DFT results

compound, case, theory, remark, bond length Br-Si (to the surface) [Å], height above the adsorbate-free surface's top heavy atom [Å]
clean Si₀.₅Ge₀.₅(100)-p(2×2) with buckled dimers, "Br atom (bonded to Si of the surface) of reacted HBr (split into Br (on Si) and H (on Ge)), θ = 0.82 nm⁻²", r²SCAN+rVV10, one random arrangement of the alloy; other products may be lower, 2.25, 1.6